According to r²SCAN+rVV10, the reaction NH3(g) → NH2* + H* (dissociative adsorption; NH2 goes to the Al atom and H to the N atom) at two top atoms that face each other across a trough (bare Al and bare N) on clean (10-10) surface of AlN (1.23 nm² cell) has a net Bader charge of the reacting Al atom at the saddle point of 2.50 e and a net Bader charge of the reacting H atom at the saddle point of 0.50 e.